formula	system	method	remark	core-level O 1s binding energy (from the vacuum level of the adsorbate-free surface, calibrated to one measured line) [eV]	core-level O 1s binding-energy shift (relative to the substrate's own line) [eV]
amorphous SiO<sub>2</sub> bearing 4.1 silicon-bound CH<sub>3</sub> groups per square nanometer	O atom (in C2H4O2; bonded to H and C; donating an H bond to O) of reacted acetic acid (turned into C3H7O2 (with CH3 from the slab, on Si)), coverage 0.69 per nm²	PBEsol ΔSCF on r2SCAN+rVV10 geometries	its lab check passed, but had no case like this; one small patch, and a learned potential made the glass; other products may be lower	537.19	-0.12